First-principles data

Within PET-OMat-S (machine-learned potential), Ba2Pd4PSb3 [P4mm] (remark: without LO-TO splitting) is found to have a top zone-centre optical mode of 260 cm⁻¹.
Within PBE+D3(BJ), AlB5As6 [P-6m2] (remark: without LO-TO splitting) is found to have a top zone-centre optical mode of 737 cm⁻¹.